DFT results

Task: estimate the transition-state theory on r²SCAN+rVV10 result for the reaction O-H* + MoF6 → O-MoF5* + HF at a full inhibitor layer of acetylacetone (enol) (bound by Hacac → C5H7O2* + H*; 0.7 per nm²) on amorphous SiO2 with 4.1 OH per nm² (1.45 nm² cell, gas at 10 Pa) (remark: not checked against measurements; one patch of a glass that a learned potential made; the slab has a lower form; with estimated vibrations).
Answer: log10 of the desorption rate constant of the gaseous product in s⁻¹ at 400 °C 12.6 and log10 of the reaction probability per surface collision at 400 °C -3.4

Task: estimate the transition-state theory on optB88-vdW//r²SCAN+rVV10 result for the reaction [C6H6N]* + MoCl5 → Cl* + [C6H6N]MoCl4 at a full inhibitor layer of aniline (bound by aniline + OH* → C6H6N* + H2O; 4.2 per nm²) on a-HfO2 (6.7 OH/nm²) (surface cell area 1.19 nm², p = 10 Pa) (remark: not checked against measurements; one patch of a glass that a learned potential made; the separated products may be too high; with estimated vibrations).
Answer: log10 of the desorption rate constant of the gaseous product in s⁻¹ at 400 °C 13.1

Task: estimate the transition-state theory on ωB97M-V//r²SCAN+rVV10 result for the reaction N-H* + Si2H6 → N-SiH2(SiH3)* + H2 on amorphous Si3N4 with 4.3 NH2 and 4.3 NH per 100 Å² of surface (surface cell area 1.16 nm², p = 10 Pa) (remark: not checked against measurements; its edge-sharing tetrahedra may be unusually reactive; one patch of a glass that a learned potential made; the slab has a lower form).
Answer: log10 of the desorption rate constant of the gaseous product in s⁻¹ at 250 °C 12.8

Q: What does transition-state theory on optB88-vdW//r²SCAN+rVV10 give for the reaction O-H* + SiH3(nBu) → O-SiH2(nBu)* + H2 (SiH3(nBu) = butylsilane) on a-Al2O3 (7.2 OH/nm²) (surface cell area 1.11 nm², p = 10 Pa) (remark: not checked against measurements; one patch of a glass that a learned potential made; the slab has a lower form)?
A: The log10 of the desorption rate constant of the gaseous product in s⁻¹ at 250 °C is 12.9.